First-principles data

## KNbO3/SrTiO3 heterostructure grown on SrTiO3(001)
a dielectric-dependent hybrid+SOC results
valence band step from the second layer to the first layer: -0.245 eV
calculated band gap of the first layer: 2.983 eV
calculated band gap of the second layer: 3.447 eV

## NiAl (110)/K-terminated KMgF3 (001)
r2SCAN+rVV10 results
remark: the interface didn't stay intact
equilibrium interfacial distance d0: 2.37 Å

## ZnPS3/InSe bilayer
r2SCAN+rVV10 with HSE06 band edges results
conduction band step from the bottom layer to the top layer: 0.737 eV

## Se in place of Si at the interface of TiSi(111) on Si(001), 1.12×10¹⁴ per cm²
HSE results
remark: an idealized interface; the same calculation in r2SCAN failed its lab check
Schottky barrier height for electrons, φBn: 0.66 eV
ΦBp: 0.49 eV

## Pt3Sc on amorphous ZrO2
r2SCAN with HSE06 band edges results
remark: a learned potential made the glass; doubtful
p-type barrier height: 3.478 eV

## GaAs1−xPx (x = 0.1875)/GaAs1−xPx (x = 0.0625) heterostructure grown on In0.25Al0.75P(001)
HSE06+SOC results
conduction band step from the first layer to the second layer: -0.067 eV
valence band step from the second layer to the first layer: -0.078 eV
calculated band gap of the first layer: 1.596 eV
calculated band gap of the second layer: 1.451 eV

## Ir (001)/MgO (110)
r2SCAN+rVV10 results
equilibrium interfacial distance d0: 2.18 Å

## W (110)/graphite-structured C (0001)
r2SCAN+rVV10 results
remark: this method failed its lab check
work of separation: 0.81 J/m^2
Wad (capped at 2γ_metal): 0.81 J/m^2
equilibrium contact angle: 142 degrees
experiment: W on C (graphite): work of adhesion 0.014 J/m² (in dry N2, not clean surfaces in vacuum; DMT contact model, AFM colloidal probe pull-off)

## Ta2Te3 (20-1)/cubic HfO2 (110) interface
r2SCAN+rVV10 results
remark: this method failed a lab check: work of separation
work of separation: 0.43 J/m^2

## Nb2O5 (100) on a BeSiN2 (100) substrate
r2SCAN+rVV10 with HSE06 band edges results
valence band step from the substrate to the film: -0.99 eV
conduction band step from the substrate to the film: -3.39 eV

## substitutional Sb on the As or P site at the In0.5Ga0.5As/InP(001) heterointerface, impurity sheet density 1.43×10¹⁴ cm⁻²
r²SCAN results
E(solute at interface) − E(solute in bulk InP): -0.06 eV
E(solute at interface) − E(solute in bulk In0.5Ga0.5As): 0.04 eV
impurity transfer energy from bulk InP to bulk In0.5Ga0.5As: -0.10 eV
shift in band alignment of In0.5Ga0.5As with respect to InP: 0.01 eV

## rhombohedral InSe (0001)/hexagonal MoTe2 (0001) interface
r2SCAN+rVV10 results
work of separation: 0.24 J/m^2
smallest cross-interface atomic separation: 3.73 Å
interface dipole potential step ΔV: 0.10 eV

## YZn3 on O-terminated diamond(001)
r2SCAN with HSE06 band edges results
remark: this method failed its lab check
n-type barrier height: 3.08 eV
p-type barrier height: 2.22 eV

## a-SiO2 with a W3Sr metal gate
r2SCAN with HSE06 band edges results
remark: a learned potential made the glass; doubtful
p-type barrier height: 6.147 eV

## Pt (111)/SrMoO4 (001)
r2SCAN+rVV10 with HSE06 band edges results
n-type barrier height: 1.55 eV

## C2/c Ta2O5(111) on Im-3m Fe(110)
r2SCAN+rVV10 results
remark: this method missed its lab check
out-of-plane ε∞ of the film: 5.01

## Cu2O (110)/Ca2PI (10-14) interface
r2SCAN+rVV10 results
work of separation: 1.54 J/m^2
smallest cross-interface atomic separation: 2.11 Å
interface dipole potential step ΔV: 1.35 eV

## CuPd (110)/HfSiO4 (101)
r2SCAN+rVV10 results
equilibrium interfacial distance d0: 2.12 Å

## a-HfSiO4 with a crystalline Hf metal gate
r2SCAN with HSE06 band edges results
remark: a learned potential made the glass; doubtful
p-type barrier height: 4.849 eV

## a-AlPO4/4H-SiC insulator-semiconductor interface
r²SCAN results
remark: a learned potential made the glass
insulator density: 2.137 g/cc
high-frequency dielectric constant of the insulator: 2.068

## Imma Zn2SnO4(100) [spinel (110)] on Pnma YF3(010)
r2SCAN+rVV10 with HSE06 band edges results
valence band step from the substrate to the film: 4.00 eV
conduction band step from the substrate to the film: -3.50 eV

## Cmc21 Si2N2O(010) on Im-3m Ta(100)
r2SCAN+rVV10 results
remark: this method missed its lab check
zero-frequency relative permittivity of the film's bulk crystal in the out-of-plane direction: 6.12
bulk electronic dielectric constant of the film material normal to the interface: 3.27

## a-P0.6Mg0.4O1.63N0.18/4H-SiC insulator-semiconductor interface
r²SCAN results
remark: a learned potential made the glass
insulator density: 2.210 g/cc
high-frequency dielectric constant of the insulator: 2.177

## ZnSnSb2 (110) on an YNiSb (110) substrate
r2SCAN+rVV10 with HSE06 band edges results
valence band step from the substrate to the film: -0.12 eV
conduction band step from the substrate to the film: -0.16 eV

## Pmn21 Ag3AsS4(010) on Fmmm Rb2P3(111)
r2SCAN+rVV10 results
work of separation: 0.60 J/m^2
smallest cross-interface atomic separation: 2.10 Å
interface dipole potential step ΔV: 2.36 eV

## amorphous Si0.6Al0.4O1.54N0.17 on GaN
r2SCAN with hybrid band edges results
remark: a learned potential made the glass
valence band offset (barrier for holes): 0.775 eV

## Sb2Te (0001) on SrMg2N2 (0001)
r2SCAN+rVV10 with HSE06 band edges results
remark: this method failed a lab check: a barrier's change between two metals on one substrate
n-type barrier height: 2.39 eV
p-type barrier height: 0.55 eV

## MoSi2 (101)/Ba3W2O9 (11-20) interface
r2SCAN+rVV10 results
remark: this method failed a lab check: work of separation
work of separation: 0.67 J/m^2

## P-3m1 ZrTe2(0001) on P63mc BeO(10-10)
r2SCAN+rVV10 results
smallest cross-interface atomic separation: 3.13 Å
interface dipole potential step ΔV: 0.09 eV

## AlGaAs2 (112) [zincblende (110)]/DyNiSb (110) interface
r2SCAN+rVV10 results
work of separation: 1.39 J/m^2
smallest cross-interface atomic separation: 2.37 Å
interface dipole potential step ΔV: 0.98 eV

## RbNdO2 (10-14) on a Ga2AsP (112) [zincblende (110)] substrate
r2SCAN+rVV10 with HSE06 band edges results
remark: 4f levels left out
valence band step from the substrate to the film: -1.57 eV
conduction band step from the substrate to the film: 1.46 eV

## a-Ti0.9Zn0.1O1.9/GaN insulator-semiconductor interface
r2SCAN with hybrid band edges results
remark: a learned potential made the glass; this method failed a lab check: barrier for electrons
conduction band offset (insulator relative to the semiconductor): 0.71 eV